According to r2SCAN meta-GGA, AlInN2 in No. 122 (-1% uniaxial strain along [001]) has an energy relative to the unstrained cell of 0.513 meV/atom and a uniaxial stress, positive in tension of -1.209 GPa.
At the PET-OMat-S (machine-learned potential) level, Ba4N2HBr in No. 166 (+1.5% biaxial strain in the (0001) plane) shows an energy relative to the unstrained cell of 2.638 meV/atom and a mean in-plane stress, positive in tension of 1.028 GPa.
At the BLYP level, CaO2 in Pna21 (-1% biaxial strain in the (001) plane) shows an energy relative to the unstrained cell of 1.356 meV/atom and a mean in-plane stress, positive in tension of -1.528 GPa.
According to MACE-MPA-0 (machine-learned potential), Ge7Si in Cm (+4.5% shear strain between [100] and [010]) has an energy relative to the unstrained cell of 5.009 meV/atom and a shear stress of 1.538 GPa.
At the PET-OMAD-S (machine-learned potential) level, L12 Rh3Ta (-2.4% uniaxial strain along [110]) shows an energy relative to the unstrained cell of 11.04 meV/atom and a uniaxial stress, positive in tension of -10.81 GPa.
According to r2SCAN+rVV10, InScSb2S6 in No. 160 (+3% biaxial strain in the (0001) plane, other dimensions held) has an energy relative to the unstrained cell of 17.81 meV/atom and a mean in-plane stress, positive in tension of 3.868 GPa.
At the PET-OMat-S (machine-learned potential) level, CdHfN2 in R-3m (-1.6% biaxial strain in the (0001) plane) shows an energy relative to the unstrained cell of 9.165 meV/atom and a mean in-plane stress, positive in tension of -7.326 GPa.
At the DFT-LDA level, BiRbK2F6 in No. 146 (+2% biaxial strain in the (11-20) plane) shows an energy relative to the unstrained cell of 1.590 meV/atom and a mean in-plane stress, positive in tension of 0.644 GPa.
According to r2SCAN meta-GGA, InZnAsSe in No. 160 (+1% biaxial strain in the (0001) plane, other dimensions held) has an energy relative to the unstrained cell of 2.090 meV/atom and a mean in-plane stress, positive in tension of 1.357 GPa.
At the WC level, InScN2 in No. 115 (+1.5% uniaxial strain along [001]) shows an energy relative to the unstrained cell of 0.728 meV/atom and a uniaxial stress, positive in tension of 1.111 GPa.
According to r2SCAN+D3(BJ), K3CsH4 in No. 139 (+2.4% biaxial strain in the (001) plane) has an energy relative to the unstrained cell of 2.808 meV/atom and a mean in-plane stress, positive in tension of 0.711 GPa.
According to DFT (PBEsol), rutile SnO2 in P42/mnm (+1.5% biaxial strain in the (100) plane) has an energy relative to the unstrained cell of 4.170 meV/atom and a mean in-plane stress, positive in tension of 3.778 GPa.
At the r2SCAN meta-GGA level, In3Al2P2Sb3 in R3m (-1.5% biaxial strain in the (0001) plane) shows an energy relative to the unstrained cell of 5.059 meV/atom and a mean in-plane stress, positive in tension of -1.907 GPa.
According to r2SCAN meta-GGA, AlB2PAs2 in No. 44 (+3.6% uniaxial strain along [010], other dimensions held) has an energy relative to the unstrained cell of 15.43 meV/atom and a uniaxial stress, positive in tension of 8.484 GPa.
At the MACE-MPA-0+D3(BJ) (machine-learned potential) level, orthorhombic AgCNS (-3% biaxial strain in the (001) plane) shows an energy relative to the unstrained cell of 2.926 meV/atom and a mean in-plane stress, positive in tension of -0.733 GPa.
At the optPBE-vdW level, Al2GaIn3N6 in No. 156 (-1.2% biaxial strain in the (0001) plane) shows an energy relative to the unstrained cell of 3.779 meV/atom and a mean in-plane stress, positive in tension of -3.657 GPa.
According to PET-OMat-S (machine-learned potential), SnMnSr2O6 in No. 87 (+1.2% biaxial strain in the (001) plane) has an energy relative to the unstrained cell of 2.916 meV/atom and a mean in-plane stress, positive in tension of 3.034 GPa.
At the DFT-LDA level, Zn4Hg2S5Se in No. 160 (+2% biaxial strain in the (0001) plane) shows an energy relative to the unstrained cell of 6.455 meV/atom and a mean in-plane stress, positive in tension of 2.392 GPa.
At the r2SCAN+D3(BJ) level, SiN2 in No. 205 (+0.5% uniaxial strain along [110]) shows an energy relative to the unstrained cell of 0.478 meV/atom and a uniaxial stress, positive in tension of 4.219 GPa.
At the r2SCAN+rVV10 level, tungsten oxytetrachloride in No. 79 (+1% biaxial strain in the (001) plane) shows an energy relative to the unstrained cell of 0.358 meV/atom and a mean in-plane stress, positive in tension of 0.241 GPa.
At the SevenNet-l3i5 (machine-learned potential) level, zinc sulfide in No. 156 (+1.6% biaxial strain in the (0001) plane) shows an energy relative to the unstrained cell of 4.323 meV/atom and a mean in-plane stress, positive in tension of 2.086 GPa.
At the MS-B86bl level, AgYSeS in No. 156 (+1% biaxial strain in the (0001) plane) shows an energy relative to the unstrained cell of 1.404 meV/atom and a mean in-plane stress, positive in tension of 0.970 GPa.
At the DFT (PBEsol) level, GaInN2 in No. 115 (+2% biaxial strain in the (100) plane, other dimensions held) shows an energy relative to the unstrained cell of 11.90 meV/atom and a mean in-plane stress, positive in tension of 6.962 GPa.
According to DFT-LDA, Zn5S3SeTe in R3m (+3% biaxial strain in the (10-10) plane) has an energy relative to the unstrained cell of 14.83 meV/atom and a mean in-plane stress, positive in tension of 3.664 GPa.
According to r2SCAN meta-GGA, HfMg2O4 in No. 12 (-2.25% biaxial strain in the (100) plane, other dimensions held) has an energy relative to the unstrained cell of 14.80 meV/atom and a mean in-plane stress, positive in tension of -8.614 GPa.
According to r2SCAN+D3(BJ), γ-gallium selenide (+2% uniaxial strain along [1-100], other dimensions held) has an energy relative to the unstrained cell of 3.092 meV/atom and a uniaxial stress, positive in tension of 1.988 GPa.
According to MACE-MPA-0 (machine-learned potential), AlNiCrTi in No. 216 (+1.2% uniaxial strain along [001]) has an energy relative to the unstrained cell of 0.835 meV/atom and a uniaxial stress, positive in tension of 1.605 GPa.
According to PET-OMat-S (machine-learned potential), CuNi2Ru in No. 187 (-0.5% biaxial strain in the (11-20) plane) has an energy relative to the unstrained cell of 0.566 meV/atom and a mean in-plane stress, positive in tension of -1.532 GPa.
At the r2SCAN+D3(BJ) level, HgLiBr3 in No. 12 (+1% biaxial strain in the (001) plane, other dimensions held) shows an energy relative to the unstrained cell of 0.588 meV/atom and a mean in-plane stress, positive in tension of 0.321 GPa.
At the r2SCAN meta-GGA level, tetragonal lead titanate (+1% biaxial strain in the (110) plane) shows an energy relative to the unstrained cell of 1.545 meV/atom and a mean in-plane stress, positive in tension of 1.838 GPa.
At the PET-OMAD-S (machine-learned potential) level, B-Ta2O5 in C2/c (-1% biaxial strain in the (001) plane) shows an energy relative to the unstrained cell of 1.913 meV/atom and a mean in-plane stress, positive in tension of -2.620 GPa.
At the r2SCAN meta-GGA level, Ga4C3 in No. 166 (+1.6% biaxial strain in the (0001) plane, other dimensions held) shows an energy relative to the unstrained cell of 8.339 meV/atom and a mean in-plane stress, positive in tension of 6.514 GPa.